## cubic ZnSe
PW91 results
calculated band gap: 1.14 eV
experimental value: band gap 2.67 eV (300 K, direct)

## AgSb (space group P-6m2)
r²SCAN results
resistivity times mean free path, ρλ (in the basal plane): 8.041 10⁻¹⁶ Ω m²
resistivity times mean free path, ρλ (along c): 11.89 10⁻¹⁶ Ω m²

## NaCl-type SrO
WC results
hole mass (harmonic mean over directions): 0.825 m_e

## LaIr₃B₂ (space group P6/mmm)
GGA-PBEsol results
resistivity from phonons at 300 K (along c): 39.39 μΩ cm